HISS predicts that Fe5 Mn3 Nb8 in No. 221 (remark: doubtful: it includes the strain energy of another functional's geometry) has an energy relative to the composition-weighted average of NbMn and NbFe in their Pm$\bar{3}$m forms of -64.34 meV per atom.